{"compound": "ordered YPt2In0.5Ga1.5", "space_group": "P-4m2, #115", "system": "neutral antisite Y on the Ga sublattice (8-fold site), 30-atom supercell", "method": "r2SCAN meta-GGA", "mean radial displacement of the defect's first coordination shell (positive outward) [angstrom]": 0.094, "largest atomic shift in the host crystal [angstrom]": 0.165}
{"compound": "Sn5In3", "space_group": "Pmmm, #47", "system": "neutral In-site vacancy (next to 4 In and 8 Sn), 32-atom supercell", "method": "DFT (PBEsol)", "mean radial displacement of the defect's first coordination shell (positive outward) [angstrom]": -0.095, "largest atomic shift in the host crystal [angstrom]": 0.177}
{"compound": "Ni3Si", "space_group": "I4/mmm", "system": "neutral Ni vacancy (site 1 of 3), 32-atom cell", "method": "r2SCAN meta-GGA", "mean radial displacement of the defect's first coordination shell (positive outward) [angstrom]": -0.041, "largest atomic shift in the host crystal [angstrom]": 0.140}
{"compound": "GaIr2Ca2Si", "space_group": "P4mm, #99", "system": "neutral antisite Ir on the Ca sublattice (8-fold site), 24-atom supercell", "method": "r2SCAN meta-GGA", "mean radial displacement of the defect's first coordination shell (positive outward) [angstrom]": -0.086, "largest atomic shift in the host crystal [angstrom]": 0.291}
{"compound": "actinium oxybromide", "space_group": "P4/nmm, #129", "system": "neutral O-site vacancy, 24-atom supercell", "method": "DFT (PBEsol)", "mean radial displacement of the defect's first coordination shell (positive outward) [angstrom]": 0.057, "largest atomic shift in the host crystal [angstrom]": 0.057}
{"compound": "NbMoAlC", "space_group": "P63mc", "system": "neutral Al-on-Nb antisite, 32-atom cell", "method": "r2SCAN meta-GGA", "mean radial displacement of the defect's first coordination shell (positive outward) [angstrom]": -0.051, "largest atomic shift in the host crystal [angstrom]": 0.051}
{"compound": "Au2Ba3Ge4", "space_group": "C2/m, #12", "system": "neutral Ge-site vacancy (next to 2 Au and 1 Ge), 27-atom supercell", "method": "r2SCAN meta-GGA", "mean radial displacement of the defect's first coordination shell (positive outward) [angstrom]": 0.248, "largest atomic shift in the host crystal [angstrom]": 0.375}
{"compound": "In5N2P2Sb", "space_group": "I-4m2, #119", "system": "neutral In-site vacancy (next to 4 P), 30-atom supercell", "method": "r2SCAN meta-GGA", "mean radial displacement of the defect's first coordination shell (positive outward) [angstrom]": -0.332, "largest atomic shift in the host crystal [angstrom]": 0.347}